Calculated properties

| Crystal | Symmetry | Method | Cell volume per atom [Å³/atom] |
|---|---|---|---|
| Y4GaS3 | I4/mmm | r2SCAN meta-GGA | 22.4 |
| O6SnTi2 | P4_2/mnm, #136 | r²SCANh | 10.8 |
| Rb2In2As2O | C2/m | r²SCAN+rVV10 | 27.0 |
| AlInTe4Zn | I-4, #82 | r2SCAN meta-GGA | 32.9 |
| AgAlS4Zn2 | I-4, #82 | r2SCAN meta-GGA | 20.4 |
| Cu2GeHgSe3Te | Cm, #8 | HSE06 hybrid DFT | 24.8 |
| Hf2Ni2P3 | C2/m, #12 | r2SCAN meta-GGA | 14.7 |
| Y4InTe3 | Cmmm | r²SCAN+rVV10 | 29.4 |